Calculated properties

| Formula | Space group | Case | Theory | Remark | Result |
|---|---|---|---|---|---|
| Ga1 Ge1 Mo6 | Pm$\bar{3}$, no. 200 | - | TM | - | density of states within about 0.4 eV of the Fermi level 0.467 states/eV per atom; energy of mixing from Mo3Ge and Mo3Ga in the Pm-3n structure -8.144 meV/atom |
| CoPtSi4 | P4/mmm | - | HISS | doubtful | density of states within about 0.4 eV of the Fermi level 0.200 states/eV per atom |
| As1 Cd1 Sb1 | R3m, no. 160 | - | GGA-PBEsol | - | density of states within about 0.4 eV of the Fermi level 0.393 states/eV per atom; highest zone-centre vibration of the computed cell 171.0 cm⁻¹ |
| Ag2 Au3 Sn1 | P1, no. 1 | - | r2SCAN+SOC | - | density of states within about 0.4 eV of the Fermi level 0.258 states/eV per atom; energy of mixing from Au5Sn and Ag5Sn in the R32 structure -46.86 meV/atom |
| Zr$_3$AlC$_2$ MAX phase | - | - | DFT-LDA | - | density of states within about 0.4 eV of the Fermi level 0.326 states/eV per atom |
| PtPdCo4 | F-43m | - | r²SCAN | - | density of states within about 0.4 eV of the Fermi level 0.938 states/eV per atom; spin polarisation near the Fermi level -71.48 %; highest zone-centre vibration of the computed cell 397.6 cm⁻¹; largest spin moment on one atom 2.089 μB |
| Ag3 Co1 La2 Si4 | C222, no. 21 | - | AM05 | not the ground state | density of states within about 0.4 eV of the Fermi level 0.519 states/eV per atom; spin polarisation near the Fermi level -27.74 %; largest spin moment on one atom 0.878 μB |
| Ca1 Sb4 Sr1 | P$\bar{1}$, no. 2 | - | r²SCAN | - | density of states within about 0.4 eV of the Fermi level 0.260 states/eV per atom; shear modulus (Hill average) 20.47 GPa; Young's modulus (Hill average) 51.41 GPa; highest zone-centre vibration of the computed cell 172.9 cm⁻¹; energy of mixing from SrSb2 and CaSb2 in the P21/m structure 8.490 meV/atom; Poisson's ratio (Hill average) 0.256 |
| Sc2TiNb3Mo3Ga3 | Cmm2 | - | GGA-PBEsol | doubtful: it relaxed to a cell whose proportions differ from the given one's by over 8% | density of states within about 0.4 eV of the Fermi level 0.640 states/eV per atom; shear modulus (Hill average) 56.75 GPa; Young's modulus (Hill average) 150.9 GPa; highest zone-centre vibration of the computed cell 282.8 cm⁻¹; energy of mixing from TiNbMoGa and ScNbMoGa in the P4mm structure 6.446 meV/atom; Poisson's ratio (Hill average) 0.330 |
| MgZnIn | F-43m | - | vdW-DF-cx | - | density of states within about 0.4 eV of the Fermi level 0.346 states/eV per atom |
| Ga1 Ge1 Pt1 | F$\bar{4}$3m, no. 216 | - | r2SCAN+SOC | - | density of states within about 0.4 eV of the Fermi level 0.281 states/eV per atom |
| Mo2 S1 Se3 | P$\bar{3}$m1, no. 164 | same cell size and shape as Ti$_2$SSe$_3$ | r2SCAN+rVV10 | - | density of states within about 0.4 eV of the Fermi level 0.647 states/eV per atom |